Computed values

Crystal; Theory; Remark; Result
R-3m RbLaS2(10-14) on Fm-3m PbSe(100); r2SCAN+rVV10; -; "work per unit area to separate the interface into two free surfaces 0.783 J/m2; shortest nearest-neighbour distance across the interface 2.87 Å; dipole potential step across the interface -1.12 eV"
film of fcc Pt (111) on ilmenite-type CaSnO3 (0001); r2SCAN+rVV10; this method failed a lab check: work of separation; work per unit area to separate the interface into two free surfaces 0.740 J/m2
Fm-3m HfO2(110) on Pmc21 ScAlN2(110) [wurtzite (10-10)]; r2SCAN+rVV10; -; "work per unit area to separate the interface into two free surfaces 2.59 J/m2; shortest nearest-neighbour distance across the interface 2.07 Å; dipole potential step across the interface 1.40 eV"
film of tetragonal CuAlS2 (110) on cubic BaSnO3 (110); r2SCAN+rVV10; -; "work per unit area to separate the interface into two free surfaces 1.43 J/m2; shortest nearest-neighbour distance across the interface 1.76 Å; dipole potential step across the interface 1.01 eV"
film of hexagonal BaNiO3 (10-10) on hexagonal MoSe2 (0001); r2SCAN+rVV10; -; "work per unit area to separate the interface into two free surfaces 0.356 J/m2; shortest nearest-neighbour distance across the interface 3.38 Å; dipole potential step across the interface -0.473 eV"
Fm-3m Rb2Te(110) on Cmcm AgCuS(110), fit 2; r2SCAN+rVV10; -; "work per unit area to separate the interface into two free surfaces 0.658 J/m2; shortest nearest-neighbour distance across the interface 2.56 Å; dipole potential step across the interface -1.45 eV"
film of hexagonal NdGa2 (0001) on orthorhombic Mo2C (101); r2SCAN+rVV10; -; "work per unit area to separate the interface into two free surfaces 3.56 J/m2; shortest nearest-neighbour distance across the interface 2.33 Å; ΔΦ (NdGa2 relative to Mo2C) 0.732 eV"
film of fcc Au (100) on X1-La2SiO5 (010), fit 4; r2SCAN+rVV10; this method failed a lab check: work of separation; work per unit area to separate the interface into two free surfaces 0.763 J/m2
film of fcc Au (100) on tetragonal AgAlSe2 (101), fit 4; r2SCAN+rVV10; this method failed a lab check: work of separation; work per unit area to separate the interface into two free surfaces 1.19 J/m2
film of CrB-type NiB (010) on hexagonal perovskite Ba5Nb4O15 (0001); r2SCAN+rVV10; this method failed a lab check: work of separation; work per unit area to separate the interface into two free surfaces 0.490 J/m2
film of rhombohedral Bi (0001) on tetragonal Cr5B3 (001); r2SCAN+rVV10; -; "work per unit area to separate the interface into two free surfaces 2.41 J/m2; shortest nearest-neighbour distance across the interface 2.61 Å; ΔΦ (Bi relative to Cr5B3) -0.305 eV"
film of cubic RuSi (100) on hexagonal Na3P (10-11); r2SCAN+rVV10; -; "work per unit area to separate the interface into two free surfaces 1.39 J/m2; shortest nearest-neighbour distance across the interface 2.33 Å; dipole potential step across the interface 3.17 eV"
R-3m Ba3V2O8(0001) on P21/c SrBiO3(011); r2SCAN+rVV10; -; "work per unit area to separate the interface into two free surfaces 1.10 J/m2; shortest nearest-neighbour distance across the interface 2.50 Å; dipole potential step across the interface -0.982 eV"
film of cubic Co2MnSi (110) on perovskite KTaO3 (110); r2SCAN+rVV10; this method failed a lab check: work of separation; work per unit area to separate the interface into two free surfaces 1.16 J/m2
film of cubic NaF (100) on monoclinic TaON (100), fit 2; r2SCAN+rVV10; -; "work per unit area to separate the interface into two free surfaces 0.562 J/m2; shortest nearest-neighbour distance across the interface 2.03 Å; dipole potential step across the interface -1.86 eV"
Fm-3m ThN(100) on F-43m ZnS(110); r2SCAN+rVV10; this method failed a lab check: work of separation; work per unit area to separate the interface into two free surfaces 1.33 J/m2
film of CsCl-type TbZn (100) on tetragonal Ba2HfS4 (001); r2SCAN+rVV10; this method failed a lab check: work of separation; work per unit area to separate the interface into two free surfaces 1.20 J/m2
film of monoclinic NbAs2 (001) on monoclinic MgGeO3 (010); r2SCAN+rVV10; this method failed a lab check: work of separation; work per unit area to separate the interface into two free surfaces 0.986 J/m2
film of antifluorite K2Te (110) on rhombohedral RbErS2 (10-14); r2SCAN+rVV10; -; "work per unit area to separate the interface into two free surfaces 0.338 J/m2; shortest nearest-neighbour distance across the interface 3.13 Å; dipole potential step across the interface -0.0526 eV"
Rh (111) in contact with rock salt-type KBr (001); r2SCAN+rVV10; this method failed a lab check: a work of adhesion's change between two substrates; "reversible work per unit area to separate the interface into two free surfaces 0.590 J/m2; Wad (capped at 2γ_metal) 0.585 J/m2; angle of contact 141 deg"
film of cubic ZnSe (110) on cubic OsSi (110); r2SCAN+rVV10; -; "work per unit area to separate the interface into two free surfaces 1.26 J/m2; shortest nearest-neighbour distance across the interface 2.31 Å; dipole potential step across the interface -0.531 eV"
film of bcc Nb (100) on rhombohedral AgScO2 (01-12); r2SCAN+rVV10; this method failed a lab check: work of separation; work per unit area to separate the interface into two free surfaces 2.75 J/m2
film of orthorhombic Sc2Se3 (001) on tetragonal CuGaS2 (110); r2SCAN+rVV10; -; "work per unit area to separate the interface into two free surfaces 1.17 J/m2; shortest nearest-neighbour distance across the interface 2.40 Å; dipole potential step across the interface -0.491 eV"
film of cubic Na2S (111) on cubic InSb (111)A, fit 2; r2SCAN+rVV10; -; "work per unit area to separate the interface into two free surfaces 0.709 J/m2; shortest nearest-neighbour distance across the interface 2.73 Å; dipole potential step across the interface -1.82 eV"